First-principles data

Formula  System  Method  Remark  Lower bound on log10(r_uptake on Cu(111) / r_uptake on HfO2) at 150 °C  Lower bound on log10(r_uptake on Cu(111) / r_uptake on HfO2) at 250 °C  Upper bound of log_10(r_Cu(111)/r_HfO2), r = uptake rate, at 150 °C  Upper bound of log_10(r_Cu(111)/r_HfO2), r = uptake rate, at 250 °C
bare Cu(111) versus amorphous HfO2 with 6.7 OH per nm²  initial uptake of HfI4 after the inhibitor butanethiol (100 Pa; a layer with a one-molecule gap in each cell wherever it stays), precursor at 10 Pa  transition-state theory on r2SCAN+rVV10 (no better than guessing on published processes)  this method missed its lab check on sticking probabilities; first steps on ideal surfaces, not a film's selectivity; one patch of a glass that a learned potential made; the limits are for a further step that takes 1 s or no time; this approach missed its lab check on selectivity; uptake on Cu(111) is rough; uptake on HfO2 is rough  -15.6  -15.9  -11.7  -10.6